rev-vdW-DF2 gives the Al(CH₃)Cl₂* fragmentation step giving AlCl₂* + CH₃* on a CoAl(110) slab with an Al/Co mixed termination (remark: this method missed its lab check) an intrinsic activation energy of the surface step, from the adsorbed reactant of 0.48 eV and a transition-state energy relative to the gas-phase reactant of -1.28 eV.
ωB97X-D3(BJ) predicts that gaseous Co(SiH3)2Cp(CO) has an electric dipole magnitude of 3.73 D.
HSE06+rVV10 on r²SCAN+rVV10 geometries gives one strontium atom on free-standing graphene with a double vacancy whose 4 edge atoms are replaced by oxygen (remark: not checked against measurements; the highest hop lies on one face, not in the crossing) an energy barrier for passing through the monolayer from the landing site of 1.52 eV.
HSE06 on r²SCAN geometries predicts that a Ga atom (bonded to 5 O at 1.79 to 2.34 Å) in amorphous In-Ga-Zn oxide (In:Ga:Zn = 1:2:1) (defect-free, quenched sample 2) (remark: such values missed their lab check; a learned potential made the glass) has a nuclear quadrupole coupling constant C_Q of ⁷¹Ga of -30.7 MHz.